Simulation summary

an O vacancy near the interface of amorphous HfO2 on amorphous In2O3, 0.7 Å into the amorphous HfO2 from interface 2, total charge 0, reaction: the O vacancy + H2 → 2 H on its cations | HSE06 + transition-state theory with a kT/h prefactor (remark: one path at one site in one model; the H2 is bound to the site; may include a change elsewhere in the stack; not checked against measurements) | log10 of the zero-point-corrected reverse rate per second (at 125 °C) 0.5 | log10 of the zero-point-corrected reverse rate per second (at 400 °C) 5.8